DFT results

Formula, Space group, Functional, Result
Ca2RhIr3Si4, P-4m2, r2SCAN meta-GGA, interband imaginary permittivity ε″ at 0.5 eV 58; interband imaginary permittivity ε″ at 0.75 eV 49; interband imaginary permittivity ε″ at 1 eV 39; interband imaginary permittivity ε″ at 1.25 eV 35; interband imaginary permittivity ε″ at 1.5 eV 26; interband imaginary permittivity ε″ at 2 eV 15
orthorhombic Y₃RuGa, No. 69, r2SCAN meta-GGA, nearest-neighbour Ga–Ga distance 2.46 angstrom; Y–Ru nearest-neighbor distance 2.85 angstrom
cubic YScCuIn, No. 216, r2SCAN meta-GGA, real part of the dielectric function at 633 nm -0.33; imaginary dielectric function ε_2(633 nm) 14
tetragonal Cs₂PaOBr₅, No. 107, r2SCAN+rVV10 shifted to the HSE06 gap, ordinary refractive index at 589 nm 1.82; c-axis refractive index at 589 nm 1.81